Computed values

Zr-Rh-Au compound ZrRhAu [#107], Cu substituting for Rh, substitution level 1/9 / HSE06 (remark: doubtful: it includes the strain energy of another functional's geometry) / substitution energy 0.52 eV
chalcopyrite AgInS₂ [#122], Ti substituting for Ag, substitution level 1/8 / r²SCAN+rVV10 / substitution energy -0.54 eV
YScAlInN₄ [#8], C substituting for N (next to 2 Al, 1 In, 1 Sc and 2 Y), substitution level 1/16 / MACE-MPA-0 (machine-learned potential) / substitution energy 2.82 eV
Sr-Au-Ag-Ga compound Sr₂Au₃AgGa₄ [#21], In substituting for Au (5-fold site), substitution level 1/9 / PBEsol / substitution energy 0.80 eV
La-Rh compound La₄Rh [#141], Sr substituting for La, substitution level 1/24 / r²SCAN+SOC (remark: doubtful: it includes the strain energy of another functional's geometry) / substitution energy 0.43 eV
Fe5Co2Ni [R3m], Ag substituting for Fe (site 2 of 5), 1 in 20 / MACE-MPA-0 (machine-learned potential) / substitution energy 1.19 eV
Al₆NAsSb₄ [#5], Se substituting for Sb (site 1 of 4), substitution level 1/16 / PET-MAD-S 1.6 (machine-learned potential) / substitution energy -1.32 eV
Fe₂AgS₃ (iron silver sulfide) [#64], Zn substituting for Ag, substitution level 1/4 / HSE06 / substitution energy -0.80 eV